BaCu4Si in P-6m2, hexagonal, (10-10) surface | DFT-r2SCAN | surface energy γ: 0.90 J/m2
MgPtSi in P-62m, hexagonal, (20-21) surface | DFT-r2SCAN | surface energy γ: 1.11 J/m2
Hf2Mg3N8Ta2 in C2/m, monoclinic, (001) surface | DFT-r2SCAN | surface energy γ: 2.34 J/m2
Al7Pt4Y3 in C2/m, monoclinic, (100) surface | DFT-r2SCAN | surface energy γ: 1.47 J/m2
Ni2SnTi in P4/mmm, tetragonal, (112) surface, without spin polarization | DFT-r2SCAN | surface energy γ: 1.37 J/m2
Ru6TaV3 in P2_1/m, monoclinic, (001) surface | DFT-r2SCAN | surface energy γ: 2.92 J/m2
La3O7Rh2 in Cmc2_1, orthorhombic, (010) surface | DFT-r2SCAN | surface energy γ: 0.92 J/m2
AgGaMgTe3 in Cm, monoclinic, (112) surface | r²SCAN+rVV10 | surface energy γ: 0.42 J/m2
As4CsRu4Sr in P4/mmm, tetragonal, (001) surface | DFT-r2SCAN | surface energy γ: 0.33 J/m2
half-Heusler AuMgSn in F-43m, cubic, (100) surface | DFT-r2SCAN | surface energy γ: 0.99 J/m2
Ta2N in P-3m1, (01-13) surface | DFT-r2SCAN | surface energy γ: 2.73 J/m2
Ba2Nb2O7 in Imma, orthorhombic, (100) surface | r²SCAN+rVV10 | surface energy γ: 1.00 J/m2
Be2GaGeN5Si in P2_1, monoclinic, (10-3) surface | DFT-r2SCAN | surface energy γ: 2.04 J/m2
CdRb2S4Sn in C2/c, monoclinic, (111) surface | DFT-r2SCAN | surface energy γ: 0.24 J/m2
Tm3AlO6 in R-3, (0001) surface | DFT-r2SCAN | surface energy γ: 1.66 J/m2
Al3BaLiN4 in P-1, triclinic, (01-1) surface | r²SCAN+rVV10 | surface energy γ: 1.30 J/m2
CSi3Zr5 in P6_3/mcm, hexagonal, (11-21) surface | DFT-r2SCAN | surface energy γ: 2.12 J/m2
O6Rh3Y in C2/m, monoclinic, (10-1) surface | DFT-r2SCAN | surface energy γ: 1.36 J/m2
CoSn in P6/mmm, hexagonal, (10-10) surface | DFT-r2SCAN | surface energy γ: 1.17 J/m2
Lu3Pd5 in Cmcm, (310) surface | r²SCAN+rVV10 | surface energy γ: 1.74 J/m2
BaY2Te4 in I-42d, (110) surface | r²SCAN+rVV10 | surface energy γ: 0.55 J/m2
AlCdNaP2 in P2/m, monoclinic, (001) surface | DFT-r2SCAN | surface energy γ: 0.47 J/m2
MgPtGa2 in Cmcm, (113) surface | DFT-r2SCAN | surface energy γ: 1.13 J/m2
Ba2P in R-3m, rhombohedral, (10-17) surface | DFT-r2SCAN | surface energy γ: 0.27 J/m2